a 6-layer stack of MoS2 in AbA BcB CaC AbA BcB AbA stacking, sites lettered from the bottom, anions in capitals
functional: r2SCAN+rVV10
distance between neighboring atomic planes at the interface of layers 1 and 2 from the bottom: 3.104 Å
distance between neighboring atomic planes at the interface of layers 2 and 3 from the bottom: 3.094 Å
distance between neighboring atomic planes at the interface of layers 3 and 4 from the bottom: 3.092 Å
distance between neighboring atomic planes at the interface of layers 4 and 5 from the bottom: 3.094 Å
distance between neighboring atomic planes at the interface of layers 5 and 6 from the bottom: 3.104 Å